DFT results

Calculations on an ordered alloy with In on 1 of 16 Si sites in Si (Fd-3m) (neutral Si15In cell of symmetry F-43m) with PBEsol yield a mean lattice parameter ⟨a⟩ (host-cell basis) of 5.501 angstrom. Calculations on an ordered alloy formed by replacing 1 out of every 8 Al atoms with Sc in AlN (aluminum nitride) (P63mc) (WZ structure, P3m1 Al7ScN8 cell, charge state q = 0) with PBEsol yield a mean lattice parameter ⟨a⟩ (host-cell basis) of 3.168 angstrom and an average lattice parameter c referred to the host unit cell of 5.009 angstrom.